Simulation summary

optB88-vdW+SOC run on MnFeAl (P4/nmm) finished: net spin moment = 0.58 μB per atom